{"formula": "Ga4In2SeTe5", "sg": "Cm, no. 8", "case": "biaxially strained by +3% in the (010) plane", "xc": "rev-vdW-DF2", "volume per atom [Å^3/atom]": 32.9}
{"formula": "Cu7Ni3", "sg": "Cm, no. 8", "xc": "LDA", "calculated energy band gap [eV]": 0.00}